Simulation summary

| crystal | space group | system | functional | remark | result |
|---|---|---|---|---|---|
| cubic LaAg2Al | #225 | - | DFT (r2SCAN) | - | electronic density of states near the Fermi level (within about 0.2 eV) 0.394 states/eV per atom; mean magnitude of the group velocity on the Fermi surface 5.883 10⁵ m/s; direction-averaged Drude plasma frequency 4.078 eV; orientationally averaged ρλ figure of merit 19.00 10⁻¹⁶ Ω m² |
| BaCuAs2 | Cmcm | -1.5% biaxial strain in the (001) plane | DFT (r2SCAN) | - | electronic density of states near the Fermi level (within about 0.2 eV) 0.324 states/eV per atom; strain energy per atom 3.957 meV/atom; ⟨σ_∥⟩ (tension positive) -1.857 GPa |
| Mg2Cd2S3Te | Cmmm | - | DFT (r2SCAN) | - | electronic density of states near the Fermi level (within about 0.2 eV) 0.062 states/eV per atom; isotropic shear modulus μ (Hill approximation) 37.93 GPa; modulus of elasticity (Hill average) 96.71 GPa; Poisson's ratio (Voigt–Reuss–Hill average) 0.275; longitudinal acoustic velocity (polycrystalline average) 5.016 km s⁻¹; isotropic aggregate V_S 2.795 km s⁻¹ |
| La2YO3 | P-3m1 | -1.2% biaxial strain in the (0001) plane | hybrid DFT (HSE06) | - | electronic density of states near the Fermi level (within about 0.2 eV) 0.397 states/eV per atom; strain energy per atom 2.358 meV/atom; ⟨σ_∥⟩ (tension positive) -1.994 GPa |
| Ti4PtCu | P4/mmm | on the lattice of Ti4PtAg | r2SCAN+SOC | - | electronic density of states near the Fermi level (within about 0.2 eV) 0.665 states/eV per atom |
| trigonal Ga3NPAs | #156 | at 15 GPa | hybrid DFT (HSE06) | - | electronic density of states near the Fermi level (within about 0.2 eV) 0.053 states/eV per atom |
| Nb2Cu | P4/nmm | - | DFT (r2SCAN) | - | electronic density of states near the Fermi level (within about 0.2 eV) 0.726 states/eV per atom; direction-averaged Drude plasma frequency 4.949 eV; in-plane Drude plasma frequency 5.263 eV; unscreened plasma frequency along c 4.253 eV; orientationally averaged ρλ figure of merit 10.19 10⁻¹⁶ Ω m²; basal-plane resistivity scaling figure of merit (ρ_0λ) 8.856 10⁻¹⁶ Ω m² |
| rhombohedral In4NPAs2 | #160 | +2% uniaxial strain along [1-100], other dimensions held | HISS | - | electronic density of states near the Fermi level (within about 0.2 eV) 0.032 states/eV per atom; strain energy per atom 3.298 meV/atom; uniaxial normal stress (compression negative) 2.142 GPa |
| WRu3 | I4/mmm | - | SCAN+rVV10 | - | electronic density of states near the Fermi level (within about 0.2 eV) 0.773 states/eV per atom; mean magnitude of the group velocity on the Fermi surface 5.237 10⁵ m/s |
| tetragonal CaMnAs | #129 | - | DFT (LDA) | - | electronic density of states near the Fermi level (within about 0.2 eV) 0.544 states/eV per atom; spin polarisation near the Fermi level 12.80 %; largest on-site spin moment 2.003 μB |
| tetragonal Ta2NbC2Si | #107 | on the lattice of Ta2VC2Si | hybrid DFT (HSE06) | - | electronic density of states near the Fermi level (within about 0.2 eV) 0.159 states/eV per atom |
| trigonal CuIr2 | #164 | - | DFT (r2SCAN) | - | electronic density of states near the Fermi level (within about 0.2 eV) 0.698 states/eV per atom; mean magnitude of the group velocity on the Fermi surface 5.846 10⁵ m/s; direction-averaged Drude plasma frequency 7.494 eV; in-plane Drude plasma frequency 7.652 eV; unscreened plasma frequency along c 7.168 eV; orientationally averaged ρλ figure of merit 6.057 10⁻¹⁶ Ω m² |
| hexagonal Ca3NiAl3Si2 | #189 | - | HSEsol+SOC | doubtful | electronic density of states near the Fermi level (within about 0.2 eV) 0.355 states/eV per atom |
| rhombohedral ScZrN2 | #166 | - | vdW-DF-cx | - | electronic density of states near the Fermi level (within about 0.2 eV) 0.248 states/eV per atom; mean magnitude of the group velocity on the Fermi surface 7.946 10⁵ m/s |
| tetragonal ordered Zr0.25Hf0.75N | #139 | - | hybrid DFT (HSE06) | - | electronic density of states near the Fermi level (within about 0.2 eV) 0.259 states/eV per atom |
| LaRuNAs | P4/nmm | - | r2SCAN+SOC | - | electronic density of states near the Fermi level (within about 0.2 eV) 0.366 states/eV per atom |
| Pt4Si3Ge | Pm | -3% uniaxial strain along [001] | hybrid DFT (HSE06) | - | electronic density of states near the Fermi level (within about 0.2 eV) 0.189 states/eV per atom; strain energy per atom 8.543 meV/atom; uniaxial normal stress (compression negative) -5.890 GPa |
| tetragonal Ti2PdAg | #123 | - | DFT-PBEsol | doubtful | electronic density of states near the Fermi level (within about 0.2 eV) 1.168 states/eV per atom |
| TiS2 | P63mc | +0.8% biaxial strain in the (0001) plane | LDA (VWN) | - | electronic density of states near the Fermi level (within about 0.2 eV) 0.198 states/eV per atom |
| hexagonal ordered CuZn2Ge0.5Si0.5 | #187 | on the lattice of Rh2Zn4GeSi | SOGGA | - | electronic density of states near the Fermi level (within about 0.2 eV) 0.306 states/eV per atom |
| monoclinic AgCuO2 | #12 | - | SOGGA | - | electronic density of states near the Fermi level (within about 0.2 eV) 0.347 states/eV per atom; mean magnitude of the group velocity on the Fermi surface 2.384 10⁵ m/s; direction-averaged Drude plasma frequency 2.298 eV; orientationally averaged ρλ figure of merit 28.68 10⁻¹⁶ Ω m² |
| trigonal Si5C | #156 | - | vdW-DF2 | - | electronic density of states near the Fermi level (within about 0.2 eV) 0.041 states/eV per atom |
| TaWS3Te | P3m1 | +3% uniaxial strain along [1-100] | AM05 | - | electronic density of states near the Fermi level (within about 0.2 eV) 0.439 states/eV per atom |
| trigonal Y3As2Bi | #164 | -1.6% biaxial strain in the (0001) plane | DFT (r2SCAN) | - | electronic density of states near the Fermi level (within about 0.2 eV) 0.184 states/eV per atom; strain energy per atom 5.686 meV/atom; ⟨σ_∥⟩ (tension positive) -2.078 GPa |
| monoclinic ordered PtSSe0.5Te0.5 | #6 | - | r2SCAN+D3(BJ) | - | electronic density of states near the Fermi level (within about 0.2 eV) 0.175 states/eV per atom |
| hexagonal Zr4AlSiN2 | #187 | - | v2-sregTM | - | electronic density of states near the Fermi level (within about 0.2 eV) 0.395 states/eV per atom |
| tetragonal PdCu2 | #139 | - | r2SCAN+rVV10 | - | electronic density of states near the Fermi level (within about 0.2 eV) 0.255 states/eV per atom; mean magnitude of the group velocity on the Fermi surface 9.139 10⁵ m/s |
| hcp Ag | - | +2.25% shear strain between [11-20] and [0001] | PBEsol+D3(BJ) | - | electronic density of states near the Fermi level (within about 0.2 eV) 0.275 states/eV per atom; mean magnitude of the group velocity on the Fermi surface 13.27 10⁵ m/s; strain energy per atom 0.459 meV/atom; shear stress σ_s 0.669 GPa |
| Hf2PbC MAX phase | - | +1.5% biaxial strain in the (0001) plane, other dimensions held | hybrid DFT (HSE06) | - | electronic density of states near the Fermi level (within about 0.2 eV) 0.323 states/eV per atom; strain energy per atom 8.764 meV/atom; ⟨σ_∥⟩ (tension positive) 4.979 GPa |
| tetragonal MgAuZn2Se4 | #121 | +2.4% biaxial strain in the (001) plane | HISS | - | electronic density of states near the Fermi level (within about 0.2 eV) 0.581 states/eV per atom; strain energy per atom 4.873 meV/atom; ⟨σ_∥⟩ (tension positive) 1.230 GPa |
| hexagonal La2AgCd3 | #187 | on the lattice of La2AgIn3 | HISS+SOC | - | electronic density of states near the Fermi level (within about 0.2 eV) 0.880 states/eV per atom |
| trigonal Sc3As2S | #164 | - | WC | - | electronic density of states near the Fermi level (within about 0.2 eV) 0.314 states/eV per atom |